Simulation summary

* Cu$_4$As$_7$TeO$_{24}$ [Pmm2]: DFT (r2SCAN) ρ$_{calc}$ 6.10 g cm⁻³, energy above the lowest-energy combination of other phases 113 meV/atom, energy of cohesion 3.97 eV/atom, DOS at E$_F$ 0.15 per eV per atom
* W3Ni2CP [Fd-3m], (111) surface, no spin: DFT (r2SCAN) surface energy σ 2.47 J/m2
* MnFe$_3$N$_4$(120) [Pmc2$_1$]: DFT (r2SCAN) surface energy σ 1.38 J/m2
* Zn7CrTa16O48 [Cmmm]: r2SCANh (remark: the magnetic order is undecided) net magnetic moment μ 0.06 μB per atom